Task: estimate the hybrid DFT (HSE06) result for a substitutional yttrium impurity in diamond (carbon) (charge 0, spin 1/2, about Cs symmetry, nucleus: C with 4 C at 1.51 to 1.56 Å, 2.2 Å from the atom with the most spin, mean of 2 alike).
Answer: isotropic ¹³C hyperfine coupling constant 26.1 MHz, ¹³C anisotropic hyperfine parameter b (A∥ = a + 2b) 2.68 MHz, net spin within the atom's Voronoi cell 0.022 electrons, s-orbital spin population in the atom's PAW sphere 0.004 electrons and atomic p spin population ρp (PAW sphere) 0.012 electrons

Task: estimate the hybrid DFT (HSE06) result for an aluminum–aluminum defect pair (Al(Si)–Al(Si)) in 4H-silicon carbide (4H polytype, charge 0, spin 1, on the quasi-cubic site of Si and the quasi-cubic site of Si, about Cs symmetry, nucleus: C with 2 Si at 1.83 to 1.84 Å and 2 Al at 1.98 to 1.99 Å, with the most spin) (remark: the ground state is unsure; probably depends on the cell's size).
Answer: isotropic ¹³C hyperfine coupling constant 12.2 MHz, ¹³C anisotropic hyperfine parameter b (A∥ = a + 2b) 14.4 MHz, net spin within the atom's Voronoi cell 0.363 electrons, s-orbital spin population in the atom's PAW sphere 0.010 electrons and atomic p spin population ρp (PAW sphere) 0.206 electrons